Calculated properties

Formula, Case, Method, Remark, Result
OH-terminated amorphous SiO2 (4.1 OH nm⁻²), "reaction O-[C4H12NSi]* + AlMe2(OiPr) → O-AlMe(OiPr)* + [C4H12NSi]Me (AlMe2(OiPr) = isopropoxodimethylaluminium) at a full inhibitor layer of bis(dimethylamino)dimethylsilane (bound by SiMe2(NMe2)2 + H* → SiC4H12N* + C2H7N; 2.1 per nm²), less one molecule per cell,, slab cell with a surface area of 1.45 nm²", HSE06-D3(BJ)//r²SCAN+rVV10, not checked against measurements; one patch of a glass that a learned potential made; the reference layer relaxed to a lower form; the slab has a lower form, "ΔETS (vs. separated reactants) 0.69 eV; ΔE‡ (from the adsorbed state) 2.29 eV; reaction energy to the adsorbed products, relative to the separated reactants -1.39 eV; reaction energy from the separated reactants to the separated products -0.77 eV"
tetragonal ZrO2, Rh_{Zr} center, r²SCAN with HSE06 band edges, a further charge may be stable, maximum stable charge state 7 e; lowest stable net charge -5 e
a shorted capacitor of wurtzite Al0.67Sc0.33N (0001) between Al(111) electrodes, "6 cation planes thick, ordered alloy with zigzag chains of the rarer cation, fcc Al strained to fit the film, abrupt single-domain model", TASK on r²SCAN+rVV10 geometries, not checked against measurements; the film is so thin that its interfaces distort its middle; an electrode reconstructed, Ez in the film (+z along the out-of-plane polarization) 1.9 MV/cm
polar orthorhombic (Pca21) HfO2 with Ca on 3.12% of the cation sites and compensating vacancies on 1.56% of the O sites, "(001) film at 0% biaxial strain, one quasi-random Hf31CaO63 cell, uniform polarization reversal with oxygen crossing the cation planes, through Pbcm", r²SCAN+rVV10, -, average volume per cation in the transition-state structure 32.52 Å3; calculated energy gap (at the transition state) 3.80 eV